First-principles data

[HSE06 hybrid DFT] PdBaCl4 (space group Pbcn, #60), (010) surface, 6.2 Å thin film: E_vac − E_CBM = 3.85 eV
[r2SCAN meta-GGA] MgZnPb6S6Se2 (space group Imm2) (remark: doubtful: the cell and its end members may not have kept one structure): ΔH_mix relative to MgPb3S3Se (Amm2) and ZnPb3S3Se (Amm2) = 0.385 meV/atom
[r2SCAN meta-GGA] PuSi2 (space group P6/mmm, #191) (remark: not the ground state): mean density of states in a window of roughly ±0.4 eV centred on E_F = 1.260 states/eV per atom, spin polarisation near the Fermi level = 56.53 %, max. atomic spin moment m_s = 5.125 μ_B
[HSE06 hybrid DFT] Mo2Ta3 (space group I4/mmm, #139), (110) surface, 4.5 Å thin film: calculated bandgap = 0.00 eV
[r2SCAN meta-GGA] Au2K3CsSb2 (space group Pm, #6), neutral Au on the K site (Au_K) (site 3 of 3), 32-atom supercell: average outward breathing displacement of the defect's nearest neighbours = -0.136 angstrom, largest displacement of a host atom = 1.724 angstrom
[HSE06 hybrid DFT] GaTaO4 (space group I41md), (110) surface, 11.6 Å film: E_surf = 1.06 J m-2
[vdW-DF3-opt2] Al3Pd2Y (space group P6/mmm, #191): mean density of states in a window of roughly ±0.4 eV centred on E_F = 0.423 states/eV per atom
[SG4] Sn2SrBa2Sb4 (space group C2/m, #12): mean density of states in a window of roughly ±0.4 eV centred on E_F = 0.308 states/eV per atom
[r2SCAN meta-GGA] AlB2SbAs2 (space group Cm, #8) (remark: doubtful: it relaxed to a cell whose proportions differ from the given one's by over 8%): Θ_D (elastic) = 454.8 K
[HSE03] Pd16Ta2Ti9 (space group Cm, #8), two dopants in close proximity (remark: doubtful: it includes the strain energy of another functional's geometry): binding energy E_b of the defect pair (negative for attraction) = -0.524 eV
[DFT (PBEsol)] irarsite (IrAsS) (space group P213, #198): cell volume per atom = 16.0 Å^3/atom
[DFT-LDA] Sr3SiO (space group Imma, #74) (remark: doubtful: it includes the strain energy of another functional's geometry): formation energy = -1.52 eV per atom
[r2SCAN meta-GGA] ordered In0.5Ga0.5N (space group Pm, #6), Zn atom occupying a Ga lattice site (Zn_Ga) (site 2 of 3), 1/6 substitution: ΔE_sub = 2.33 eV
[HISS+SOC] Zn3Pd2Sc3 (space group P-62m, #189), (10-10) surface, 6.0 Å thin film (remark: doubtful): mean density of states in a window of roughly ±0.2 eV centred on E_F = 0.686 states/eV per atom
[OFR2] IrNbTa2 (space group P42/mmc, #131), neutral Ta vacancy defect (Vac_Ta), pure-element reservoirs, 32-atom supercell (remark: doubtful: it includes the strain energy of another functional's geometry): formation energy = 3.43 eV
[r2SCAN-L] IrLi4O5 (space group I4/m, #87), (110) surface, 9.4 Å thin film: work function Φ = 4.57 eV
[HSE06 hybrid DFT] Co3Ru3Ta2 (space group P-4m2, #115), Pt atom occupying a Co lattice site (Pt_Co) (next to 4 Co, 4 Ru and 4 Ta), 1/12 substitution: ΔE_sub = -1.89 eV
[r2SCAN meta-GGA] defect wurtzite HC2N3: calculated lowest direct band-gap energy E_dir = 5.367 eV
[HSE06 hybrid DFT] AlZnAsS (space group R3m, #160), (11-20) surface, 9.8 Å thin film: E_vac − E_CBM = 3.71 eV
[HSE06 hybrid DFT] TlO4Br (space group Pnma): calculated bandgap = 4.51 eV
[r2SCAN+D3(BJ)] NbZrHfS6 (space group P312, #149), sheet, 1 ML: mean density of states in a window of roughly ±0.2 eV centred on E_F = 0.509 states/eV per atom
[DFT-LDA] BiTi2 (space group I4/mmm, #139): mean density of states in a window of roughly ±0.4 eV centred on E_F = 1.300 states/eV per atom
[r2SCAN meta-GGA] petedunnite (CaZnSi2O6) (space group C2/c), Ga substituting for Si, 1 in 8: calculated largest spacing between adjacent energy levels near the Fermi level = 4.562 eV, calculated E_gap (HOMO-LUMO) = 0.044 eV
[r2SCAN meta-GGA] Hf8C5N3 (space group R-3m, #166), neutral Hf vacancy defect (Vac_Hf) (next to 3 C and 3 N), 32-atom supercell: mean density of states in a window of roughly ±0.4 eV centred on E_F = 0.112 states/eV per atom